{"formula": "amorphous SiO₂ with 4.1 OH/nm²", "case": "band of the Si-O stretch of OH bonded to Si (mixed with the Si-O stretch of O bonded to Hf and Si; the higher in wavenumber of 2 such; one mode per cell) at the reacting site after the step O-H* + O-HfI3* → (O)2HfI2* + HI (earlier: HfI4 binds at O-H and loses I as HI), cell area 1.5 nm²", "xc": "PBEsol", "remark": "one small patch, and a learned potential made the glass; the product may have lower forms", "mean bond distance of the stretching bonds [Å]": 1.607}